Calculated properties

reaction SiH3CH3* → CH3* + SiH3* on Co/Si-terminated CoSi(100) precovered with 1.9 (EtCp) per nm², 1.56 nm² cell by RPBE//rev-vdW-DF2 (remark: the clean surface was searched harder than the layer; the clean surface's cell may differ in width; the clean surface's value is doubtful) => energy of the transition state less that on the clean surface, both relative to the gas 0.19 eV
a-In–Ga–Zn–O with cation ratio In:Ga:Zn = 1:1:2, O atom (neighbours Zn at 1.86 Å (which has 4 O), Zn at 1.99 Å (4 O), Zn at 2.01 Å (4 O), Zn at 2.18 Å (5 O)), defect-free, quenched sample 6, 1 eV broadening, energy scale calibrated to ZnO's measured peak by r²SCAN with half a core hole (remark: not checked against measurements; a learned potential made the glass) => peak cross-section of the O K-edge absorption (1st of 3 peaks) 1.17 Mb, peak cross-section of the O K-edge absorption (2nd of 3 peaks) 0.71 Mb, peak cross-section of the O K-edge absorption (3rd of 3 peaks) 0.61 Mb
W/o-ZrO2/W stack in short circuit ((001)-oriented Pca2_1 film, (110)-oriented metal), 8 cation planes thick, bcc W strained to fit the film, abrupt single-domain model, polarization counted from cubic fluorite, with 1/2 O removed for each outermost cation at its top interface, at the bottom electrode by TASK on r²SCAN+rVV10 geometries (remark: the same calculation in r2SCAN+rVV10 missed its lab check; includes any change in the interface's bonding) => change in the electron barrier on polarization switching (pointing away from the electrode minus toward it) -0.41 eV
baddeleyite-type HfO2, (N_O–Y_Hf) defect complex, charge -1, spin 1/2, on the O site with 4 Hf at a mean 2.20 Å, about C1 symmetry, nucleus: Hf with 6 O at 2.04 to 2.30 Å and 1 N at 2.15 Å, 2.15 Å from the atom with the most spin by r²SCAN on HSE06 geometries (remark: this charge is never the stable one; the isotropic part lacks core polarization) => isotropic ¹⁷⁷Hf hyperfine coupling a -19.6 MHz, axial ¹⁷⁷Hf hyperfine coupling b (A∥ = a + 2b) 0.83 MHz
thermal ALD of MoSi2 on Mo/Si-terminated tetragonal MoSi2(110) from MoCl4, then SiH3N(CH3)2, doses: 10 Pa for 2 s then 100 Pa for 10 s, with 5 s purges by a mean-field microkinetic model on rev-vdW-DF2 (worse than guessing on published processes) (remark: this model missed its lab check; saturation is unsure, as dense layers rebuild the surface; self-limited growth, with solid C favoured) => net Mo growth per cycle (200 °C) 0.47 atoms/nm², net Si growth per cycle (200 °C) 0.95 atoms/nm²
SiO2 on 4H-SiC(11-20), C atom (bonded to 3 Si at 1.77 to 1.78 Å; 2.1 Å from the defect's centre; 5.1 Å into the 4H-SiC from the interface) at a Si vacancy (charge -3; spin moment 1 μB; 6.8 Å into the 4H-SiC from the interface) in a stack by HSE06 ΔSCF (remark: atoms' shifts narrowly missed their lab check; one small model of the interface; the mean of any spin-split line) => core-level C 1s binding-energy shift (relative to the same atom without the defect) -3.13 eV
shorted capacitor of tetragonal (P4mm) PbZr0.5Ti0.5O3 (001) between Ru(0001) electrodes, 11 cation planes thick, ending in (Zr,Ti)O2, ordered alloy, hcp Ru strained to fit the film, abrupt single-domain model by RPBE on r²SCAN+rVV10 geometries (remark: the same calculation in HSE06 missed its lab check) => electron barrier (interface that the polarization points away from) 0.78 eV, electron barrier (interface that the polarization points toward) 0.51 eV, hole barrier (interface that the polarization points away from) 1.72 eV, hole barrier (interface that the polarization points toward) 1.99 eV
O_i in a-Ga-Zn-O (Ga:Zn = 2:1), at a site where it rests at charge 0 as a peroxide ion, with O bonded to Ga at 1.96 Å, Zn at 2.02 Å, and O bonded to Zn at 1.98 Å, Ga at 1.98 Å, Fermi level at the conduction band minimum, against ½O2 by HSE06 (remark: a learned potential made the glass; not checked against measurements, and a related check on crystals missed; a single hole may be bound too weakly; one site in one model; includes a lasting rearrangement of the glass) => formation energy (charge -1) -0.02 eV
a single Zn adatom at a B step (with a triangular microfacet) of Al(111) by transition-state theory on RPBE with r²SCAN+rVV10's prefactor (remark: the same calculation in r2SCAN+rVV10 missed its lab check on barriers; the prefactor is assumed, and may be tenfold off; only a scale, as the barrier is under 3 kT) => rate per path of descending the step by exchange (25 °C) 3.8e+11 s⁻¹, rate per path of descending the step by exchange (100 °C) 5.2e+11 s⁻¹, rate per path of descending the step by exchange (250 °C) 7.5e+11 s⁻¹, rate per path of descending the step by exchange (400 °C) 9.2e+11 s⁻¹
surface reaction SiI3CH3(a) → CH3(a) + SiI3(a) on (Sc,Si)-terminated ScSi(010) in the c < a < b axis convention by harmonic transition-state theory on r²SCAN+rVV10//rev-vdW-DF2 (remark: the same calculation in rev-vdW-DF2 missed its lab check on barriers; it probably has a faster way to split; only an estimate, as no saddle converged; a reactant or product has no intact minimum) => log10 of the backward rate constant in s⁻¹ (300 °C, per site at unit coverages) -5.7
Si0.5Ge0.5(100)-(2×1), with one H on each dimer atom, etch step H2O2(g) → H2O (near the surface, with no covalent bond to it) + O (on a further Ge and its neighbour Si), with the surface's Ge-Si parted (the first reaction of H2O2 near the Si-Si back bond of (*GeH)(*Si)2SiH), near the site: one Si that starts bonded to Si at 2.35, Ge at 2.38, Ge at 2.40 and Ge at 2.41 Å, 1.22 nm² cell by transition-state theory on HSE06-D3(BJ)//r²SCAN+rVV10 (remark: r2SCAN+rVV10 missed its lab check on barriers; a structure isn't fully relaxed; another bond may react more easily; one random arrangement of the alloy) => log10 of the rate of crossing the barrier in s⁻¹ (from the gas at 1 Torr, per free site, 25 °C) -10.2, log10 of the rate of crossing the barrier in s⁻¹ (from the gas at 1 Torr, per free site, 250 °C) -4.6, log10 of the rate of crossing the barrier in s⁻¹ (from the gas at 1 Torr, per free site, 600 °C) -1.4, log10 of the rate constant of crossing the barrier in s⁻¹ (from the adsorbed state, 25 °C) -4.4, log10 of the rate constant of crossing the barrier in s⁻¹ (from the adsorbed state, 250 °C) 2.7, log10 of the rate constant of crossing the barrier in s⁻¹ (from the adsorbed state, 600 °C) 6.6
substitutional defect Al_Se in an unsupported 1T-PtSe2 sheet one monolayer thick by HSE06 (remark: such sites, shapes and spins missed their lab check) => net spin moment (charge +1) 2 μB, distance from the Al atom to its nearest neighbour, Pt (charge +1) 2.36 Å, Bader charge of the Al atom (charge +1) 1.97 e, net spin moment (charge 0) 1 μB, distance from the Al atom to its nearest neighbour, Pt (charge 0) 2.32 Å, Bader charge of the Al atom (charge 0) 2.00 e
Bi at the Σ13 (510)[001] symmetric tilt grain boundary in bcc Mo, one solute atom per 0.76 nm² by RPBE (remark: only its sign in r2SCAN was checked against measurements) => Rice-Wang change in the work of separation per solute atom (negative if embrittling) (solute at its most stable site on either fracture surface) -2.63 eV
monoclinic ZrO2 in P21/c, Ni on Zr's site by HSE06 (remark: less sure for a partly filled d or f shell; a charge may not be stable; the host's gap may be too narrow; this method missed its lab check) => transition level below conduction band (-2/-3) 0.11 eV
AlN, Tc_Al, charge +2, spin 1, about C3v symmetry, nucleus: Tc with 4 N at 1.89 to 1.94 Å, part of the defect and with the most spin by r²SCAN on HSE06 geometries (remark: transition-metal guests' couplings missed their lab check; the orbital term is left out, and may be large) => isotropic ⁹⁹Tc hyperfine coupling a -261 MHz, axial ⁹⁹Tc hyperfine coupling b (A∥ = a + 2b) 23.5 MHz
O vacancy in the vicinity of the a-HfO2/a-La2O3 interface, 5.7 Å into the amorphous La2O3 from interface 1, at a site bonded to 4 La by r²SCAN (remark: one site in one model; a metastable level in HSE06; the glass itself may hold the carrier; the defect moves or rebonds away from this site; a nearby site is lower; a lower state of another sort isn't counted; not converged with the cell's size; a lower structure may be missing; the same calculation in HSE06 missed its lab check) => transition level above valence band of amorphous La2O3 (+2/+1) 3.49 eV